Relaxed structures from a DFT study of the reaction Si2Cl6* → SiCl2SiCl3* + Cl* on Si-terminated PtSi(011) (axes b < a < c) precovered with 5.1 F per nm²

They can include metastable forms and reference structures, such as a clean host or a free molecule. Learned potentials proposed many of the starting structures, and made any amorphous part.

A slab (F8Pt48Si48), relaxed in rev-vdW-DF2 with the first 48 atoms held:
104
Lattice="13.2958 0 0 -5.9615 11.8844 0 0 0 27.5" pbc="T T F"
Si 6.135 1.099 6
Si 12.101 1.52 6
Si 1.321 4.07 6
Si 7.286 4.491 6
Si -3.494 7.041 6
Si 2.472 7.462 6
Si 4.988 10.012 6
Si -2.342 10.433 6
Pt 3.877 0.831 6.859
Pt 8.06 2.352 6.859
Pt -0.938 3.802 6.859
Pt 3.245 5.323 6.859
Pt 7.544 6.773 6.859
Pt -1.569 8.294 6.859
Pt 2.729 9.744 6.859
Pt 6.912 11.265 6.859
Pt 10.164 0.376 7.21
Pt 1.167 1.826 7.21
Pt 5.35 3.347 7.21
Pt 9.648 4.797 7.21
Pt 0.535 6.318 7.21
Pt 4.834 7.768 7.21
Pt -4.279 9.289 7.21
Pt 0.019 10.739 7.21
Si 7.906 0.108 8.069
Si 10.422 2.658 8.069
Si 3.091 3.079 8.069
Si 5.607 5.629 8.069
Si -1.723 6.051 8.069
Si 0.793 8.601 8.069
Si 6.758 9.022 8.069
Si -4.021 11.572 8.069
Si 4.608 0.151 9.099
Si 7.124 2.701 9.099
Si -0.206 3.122 9.099
Si 2.31 5.672 9.099
Si 8.275 6.093 9.099
Si -2.505 8.643 9.099
Si 3.461 9.065 9.099
Si 5.977 11.615 9.099
Pt 0.567 0.984 9.958
Pt 4.866 2.433 9.958
Pt 9.049 3.955 9.958
Pt 0.051 5.405 9.958
Pt 4.234 6.926 9.958
Pt 8.533 8.376 9.958
Pt -0.58 9.897 9.958
Pt 3.719 11.347 9.958
Pt 6.939 0.48 10.247
Pt 11.165 1.946 10.226
Pt -3.277 10.863 10.231
Pt 2.123 3.45 10.271
Pt 6.362 4.928 10.278
Pt -2.689 6.412 10.272
Pt 1.55 7.896 10.278
Pt 5.796 9.378 10.256
Si 2.856 1.311 11.094
Si 8.924 1.653 11.074
Si -1.958 4.271 11.096
Si 4.136 4.595 11.113
Si 6.498 7.237 11.123
Si -0.676 7.553 11.079
Si 1.703 10.218 11.059
Si 7.791 10.53 11.096
Si -0.4 1.2 12.298
Si 5.473 1.674 12.327
Si 8.017 4.223 12.336
Si 0.657 4.606 12.336
Si 3.172 7.194 12.269
Si 9.158 7.53 12.274
Si -1.605 10.123 12.251
Si 4.359 10.544 12.277
Pt 10.472 0.937 13.042
Pt 5.181 8.387 13.036
Pt 0.409 11.325 13.009
Pt 3.61 0.322 13.075
Pt 7.809 1.932 13.148
Pt 1.668 2.39 13.098
Pt -1.216 3.275 13.068
Pt 2.958 4.961 13.12
Pt 10.112 5.352 13.09
Pt 0.775 6.908 13.135
Pt -1.839 7.894 13.088
Pt 2.395 9.338 13.148
Pt -3.979 9.841 13.069
Pt 5.608 3.942 13.158
Pt 7.21 6.348 13.206
Pt 6.679 10.821 13.174
Si 1.37 0.162 14.053
Si 9.829 3.125 14.053
Si 4.903 6.155 14.127
Si 7.442 8.639 14.135
Si 0.128 9.106 14.07
Si 2.611 11.65 14.073
Si 3.66 2.992 14.538
Si -1.18 5.934 14.533
F -0.449 4.73 15.344
F 4.331 1.754 15.355
F 1.16 0.227 15.642
F 9.631 3.202 15.644
F -0.155 9.306 15.633
F 2.827 11.472 15.651
F 3.284 3.877 15.843
F -1.641 6.781 15.832
